First-principles data

Compound; Symmetry; Case; Theory; Result
Ba2 O6 Ti1 Zr1; P4/mmm, tetragonal; -; DFT (LDA); formation energy -3.6 eV/atom
BaSrZr2O6; P4/mmm; -; TPSS; volume 15 Å3/atom
Mg4SnSiO8; P3m1; -; DFT-r2SCAN; volume 11 Å3/atom
C3 Ge1 Si4; P-43m, cubic; -3% biaxial strain in the (110) plane; LAK; mean density of states in a window of roughly ±0.2 eV centred on E_F 0.088 states/eV per atom
Al1 In1 P1 Sb1; P3m1, trigonal; -1.6% biaxial strain in the (10-10) plane; DFT-r2SCAN; "length of lattice vector c 6.964 Å; ρ_calc 4.579 g/cm³; mean nearest-neighbor separation 2.538 Å; shortest Al–neighbor distance in the first coordination shell 2.492 Å; maximum first-shell bond length around aluminum 2.630 Å; lattice strain perpendicular to the (10-10) planes 1.185 %"
CrCl3; -; sheet, +3% biaxial strain in its plane; DFT-PBE; conduction band minimum below the vacuum level 5.2 eV
ordered GaP0.25As0.75; P3m1, trigonal; -; DFT-r2SCAN; volume 22 Å3/atom
Ca1 Ge1 O5 V1; C2/c, monoclinic; -; DFT-r2SCAN; highest spin magnetic moment among all atomic sites 1.010 Bohr magnetons
ordered W0.5Mo1.5N; P-4m2, tetragonal; P-4m2 order with 50% unlike pairs; DFT-r2SCAN; "ρ_calc 11.51 g/cm³; mean nearest-neighbor separation 2.096 Å; lattice parameter a 4.276 Å; length of lattice vector c 7.885 Å"
Hf2 O8 Ti1 Zr1; Cm, monoclinic; -1% biaxial strain in the (010) plane; DFT-PBEsol; "hole conductivity effective mass (directional harmonic mean) 2.664 m₀; energy difference ΔE with respect to the unstrained lattice 3.098 meV/atom; mean in-plane stress σ_∥ (positive = tensile) -3.610 GPa"
ordered InP0.25Sb0.75; Pmm2, orthorhombic; +3.6% uniaxial strain along [001]; MACE-MPA-0 (machine-learned potential); "energy difference ΔE with respect to the unstrained lattice 3.989 meV/atom; stress along the uniaxial loading direction (positive for tension) 1.106 GPa"
Al1 O6 Si2; C222, orthorhombic; -1% biaxial strain in the (001) plane; DFT-PBEsol; "maximum first-shell bond length around oxygen 1.735 Å; lattice strain perpendicular to the (001) planes 1.373 %"